DFT results

| Compound | Symmetry | Case | measured | Functional | Remark | Result |
|---|---|---|---|---|---|---|
| Ga$_{2}$Cu$_{5}$Pd | Pbam | - | - | r2SCAN meta-GGA | - | heat of formation -0.19 eV/atom |
| CaCu3Mn2Ru2O12 | C2/m | (11-1) surface | - | r2SCAN meta-GGA | - | E$_{surf}$ 1.36 J m-2 |
| Ir$_{7}$Fe | Fm$\bar{3}$m | - | - | r2SCAN meta-GGA | - | mean formation energy of a set of vacancies 1.75 eV |
| forsterite (magnesium orthosilicate) | Pnma | - | band gap = 8.7 eV (forsterite, 300 K, normal-incidence specular reflectance), density = 3.27 g/cm³ (forsterite, single crystal, synthetic, grown from boric acid flux) | r2SCANh | - | calculated minimum vertical gap between the valence and conduction bands 6.62 eV; theoretical density 3.26 g/cc; energy relative to competing phases -27 meV atom⁻¹ |
| NiHfGe | Pnma | - | - | r2SCAN meta-GGA | - | average volume per atom 15.1 Å^3/atom |
| perovskite-type YRh3B | Pm-3m | - | - | r2SCAN meta-GGA | - | heat of formation -0.83 eV/atom |
| ZrTi3As2 | I4mm | (112) surface | - | r2SCAN meta-GGA | - | E$_{surf}$ 1.65 J m-2 |
| HfCuSi | Pnma | - | - | r2SCAN meta-GGA | - | heat of formation -0.65 eV/atom |
| CaCrSi2O6 | C2/c | (010) surface | - | r2SCAN meta-GGA | - | r2SCAN molecular adsorption energy of CH$_{4}$ -0.24 eV |
| Ho2NiSi3 | Fmmm | (111) surface | - | the study of adsorption in HSE06+D4 (starting from r2SCAN's structures) | - | HSE06-D4 E$_{ad}$ of H -0.52 eV; HSE06-D4 adsorption energy of CH$_{3}$ 0.01 eV; HSE06+D4 adsorption energy difference ΔE_H* − ΔE_CH$_{3}$* -0.53 eV |
| gamma-In2Se3 | P61 | (11-20) surface | - | r2SCAN meta-GGA | - | E$_{surf}$ 0.37 J m-2 |
| MgSc2O4 | Fd-3m | - | - | r2SCAN meta-GGA | - | theoretical density 3.54 g/cc; energy relative to competing phases 45 meV atom⁻¹; E$_{coh}$ 6.58 eV/atom |
| MgO | Fm-3m | interstitial O | - | r2SCAN, against HSE06's band edges | - | donor depth below E$_{c}$ 5.64 eV; deepest defect level measured from the nearest band edge 1.50 eV |
| VRu$_{16}$Ba$_{7}$O$_{48}$ | P31m | - | - | r2SCAN meta-GGA | - | modulus of rigidity (G) 33 GPa; E 88 GPa |
| Al$_{3}$Cu$_{2}$Ba | Cmcm | - | - | r2SCAN+rVV10 | - | modulus of rigidity (G) 55 GPa; E 134 GPa |
| β-YbLaS$_{3}$ | - | - | YbLaS3 (β, NdYbS3 type): density = 5.79 g/cm³ (single crystal, X-ray) | r2SCAN+rVV10 | - | theoretical density 5.74 g/cc; energy relative to competing phases 52 meV atom⁻¹; E$_{coh}$ 5.46 eV/atom; N(E$_{F}$) 0.13 per eV per atom |
| SnBeAsP | Cc | - | - | r2SCAN meta-GGA | - | net magnetization 0.00 μB per atom |
| Sc$_{6}$SiS$_{5}$ | C2/m | - | - | r2SCAN+rVV10 | - | average volume per atom 18.1 Å^3/atom |
| thorium sesquisulfide | Pnma | - | - | r2SCAN+rVV10 | the magnetic order is undecided | net magnetization 0.06 μB per atom |
| NaGe$_{2}$N$_{3}$ | Cmc2$_{1}$ | - | - | HSE06 hybrid DFT | - | calculated energy band gap 4.04 eV |
| Ta$_{5}$Si$_{3}$N | P6$_{3}$/mcm | (10$\bar{1}$1) face | - | DFT (PBEsol) | - | E$_{surf}$ 2.48 J m-2 |
| SnCaSiO$_{5}$ | C2/c | - | - | r2SCAN meta-GGA | - | elongation of the equilibrium crystal shape 1.03; ECS flatness 1.67; proportion of the equilibrium particle surface occupied by the dominant facet type 37 %; mean surface energy of the equilibrium morphology 1.23 J m-2; 5 nm particle formation energy -2.622 eV/atom; sphericity of the Wulff shape 0.876 |
| bismuth oxytelluride | I4/mmm | (001) face | - | r2SCAN meta-GGA | - | E$_{surf}$ 0.44 J m-2 |
| BeGeN$_{2}$ | Pna2$_{1}$ | - | - | r2SCAN meta-GGA | - | optical dielectric constant calculated with r2SCAN 4.94 |
| In$_{2}$Na$_{2}$SiS$_{6}$ | Cc | - | - | r2SCAN+rVV10 | - | modulus of rigidity (G) 10 GPa; E 27 GPa |
| NbB$_{3}$ | C2/c | Hf as a dilute alloying solute | - | r2SCAN meta-GGA | - | solution energy of Hf -3.18 eV; solution enthalpy ΔH$_{sol}$ of Hf at the solid solubility limit 0.03 eV; Hf solute misfit volume ΔV 1.9 Å³ |
| TiCuSn | P63mc | - | - | r2SCAN meta-GGA | - | modulus of rigidity (G) 56 GPa; E 142 GPa |
| CdPdSb | F$\bar{4}$3m | - | - | r2SCAN meta-GGA | - | net magnetization 0.00 μB per atom |
| Y6In2O | Fm-3m | - | - | r2SCAN meta-GGA | - | E$_{surf}$ for the lowest-energy termination of the most easily formed face 0.85 J m-2; electron work function for the energetically most favorable surface orientation and termination 3.45 eV |
| BiLuSr$_{2}$O$_{6}$ | P2$_{1}$/c | - | - | r2SCAN+rVV10 | - | modulus of rigidity (G) 74 GPa; E 188 GPa |
| La3InO6 | Ia-3 | - | - | r2SCAN+rVV10 | - | modulus of rigidity (G) 37 GPa; E 102 GPa |
| CuNa$_{3}$O$_{2}$ | P4$_{2}$/mnm | - | - | r2SCAN meta-GGA | - | heat of formation -1.24 eV/atom |